At the RPBE ΔSCF on r²SCAN+rVV10 geometries level, a surface Ti atom (bonded to 5 Si, and to Cl of the adsorbate; 0.1 Å above the adsorbate-free surface's top heavy atom) beside reacted HCl (split into Cl (on Ti) and H (on Si and Ti)) on bare, unpassivated (001) surface of the C54 polymorph of TiSi<sub>2</sub> (coverage 0.64 per nm²) (remark: its lab check passed, but had no case like this; the thin slab distorts; the surface is metastable, as it has a lower form; includes a rearrangement of the slab; its calibration, in a metal, may not carry over; other products may be lower) shows a Ti 2p3/2 core-electron binding energy (CEBE) from E<sub>F</sub> on a scale anchored to one measured line of 454.18 eV.